[r2SCAN meta-GGA] Rb3Cr3TeS5 (space group Cm): calculated band gap = 1.6 eV
[r2SCAN meta-GGA] LaSn2Ge2 (space group P-3m1), on the lattice of LaGa2Ge2: calculated band gap = 0.0 eV
[HSE06 hybrid DFT] ordered Hf0.75Ti0.25O2 (space group C2/m), -2.4% biaxial strain in the (001) plane: calculated band gap = 4.3 eV
[DFT (PBEsol)] Y6CN2O3 (space group C2/m): calculated band gap = 0.0 eV
[HISS+SOC] Ga6AlAsSb6 (space group Imm2), -0.5% uniaxial strain along [100]: calculated band gap = 1.1 eV
[HSE06 hybrid DFT] Si2Al (space group P4/mmm), on the lattice of Ga2Al: calculated band gap = 0.0 eV
[HSE06 hybrid DFT] ordered Ba0.5Ca0.5CuGa (space group P-3m1): calculated band gap = 0.0 eV
[r2SCAN meta-GGA] SrAlSi2 (space group P-3m1), on the lattice of LaAlSi2: calculated band gap = 0.0 eV
[rev-vdW-DF2] Al3PAsSb (space group C222): calculated band gap = 0.9 eV
[RS-DDH] titanite-type CaGe2O5 (space group C2/c), -3% uniaxial strain along [010], other dimensions held: calculated band gap = 6.0 eV
[r2SCAN+rVV10] ordered Ni2Ge0.5Si0.5 (space group P4mm): calculated band gap = 0.0 eV
[r2SCAN meta-GGA] Cr2RuIr5 (space group I4/mmm) (remark: doubtful): calculated band gap = 0.0 eV
[N12] Sn6STe5 (space group P-3m1): calculated band gap = 0.0 eV
[DFT (PBEsol)] CaNiC (space group P42/mmc), on the lattice of CaNiN: calculated band gap = 0.0 eV
[BLYP] SrZrPbO5 (space group P-1), on the lattice of CaZrPbO5: calculated band gap = 1.6 eV
[HSE06 hybrid DFT] post-perovskite magnesium metasilicate: calculated band gap = 7.0 eV; vs experiment: MgSiO3 (enstatite, Pbca): band gap 8.8 eV (300 K, normal-incidence specular reflectance)
[DFT (PBEsol)] B1 yttrium nitride, -1.5% uniaxial strain along [001]: calculated band gap = 0.0 eV; vs experiment: unstrained YN (Fm-3m): band gap 1.5 eV
[HSE06 hybrid DFT] GeSb (germanium antimonide) (space group Fm-3m): calculated band gap = 0.0 eV
[B3LYP] NaMnSb (space group P4/nmm): calculated band gap = 2.2 eV
[HSE06 hybrid DFT] IrAl5 (space group Pmmm), +2.4% biaxial strain in the (010) plane: calculated band gap = 0.0 eV
[HSE06 hybrid DFT] Ba2IrH5 (space group I4mm), on the lattice of Sr2IrH5: calculated band gap = 0.8 eV
[DFT-LDA] Ba2ZnO3 (space group Immm), on the lattice of Sr2ZnO3 (remark: doubtful: the gap is so narrow that the bands may be crossed or inverted): calculated band gap = 0.1 eV
[WC] TiSiC2 (space group R3m): calculated band gap = 1.2 eV
[HSE06 hybrid DFT] K2Pd2PtTe4 (space group C2/m): calculated band gap = 1.0 eV